A (0001)-cut slab of AcAt3 (ca. 12 Å thick) was studied in sX-LDA, where its electron affinity equals 3.3 eV. Within HSE12s, Rb2AgRhCl6(110) surface (Fm-3m) (14.0 Å thin film) is found to have an electron affinity of 5.1 eV. Within r2SCAN+rVV10, Li2O(010) surface (Pnma) (4.6 Å thin film) is found to have an electron affinity of 1.2 eV. full-Heusler Sr2AuBi(110) surface (5.6 Å thin film) was studied in DFT-PBEsol, where its electron affinity equals 2.9 eV. The (11-20) surface of SrGeF6 (R-3m) (10.7 Å film) was studied in DFT-PBEsol, where its electron affinity equals 3.8 eV. Within DFT-HSE06, CsIrS2(11-20) surface (P6_3/mmc) (9.4 Å thin film) is found to have an electron affinity of 2.0 eV. Within DFT-PBEsol, a (11-20) film of MgCuAs (about 8 Å thick (on the ordered crystal's own axes), with Cd for the outermost Mg) is found to have an electron affinity of 4.5 eV. Ca2Ti2SnO8(110) surface (C2/m) (10.5 Å thin film) was studied in DFT-r2SCAN, where its electron affinity equals 2.9 eV. InGaNAs(11-20) surface (R3m) (9.3 Å thin film) was studied in DFT (LDA), where its electron affinity equals 4.6 eV. Within SG4, Zn2CdTe3(100) surface (Cmc2_1) (13.1 Å thin film) is found to have an electron affinity of 3.6 eV. Within DFT-HSE06, half-Heusler VRuSb(110) surface (F-43m) (6.3 Å thin film) is found to have an electron affinity of 4.2 eV. Cd3O2S(010) surface (Cc) (11.3 Å thin film) was studied in DFT-PBEsol, where its electron affinity equals 5.4 eV. Within rev-vdW-DF2, a two-dimensional crystal of Li2H6PtO6 (P-3) (1 layer thick) is found to have an electron affinity of 2.0 eV. Within DFT-HSE06, BaCrO4(100) surface (I4_1/amd) (11.7 Å thin film) is found to have an electron affinity of 3.9 eV. Within DFT (LDA), RbBrF6(11-20) surface (R-3m) (7.8 Å thin film) is found to have an electron affinity of 4.4 eV. A sheet of Mg2SeI2 was studied in DFT-PBEsol, where its electron affinity equals 3.5 eV.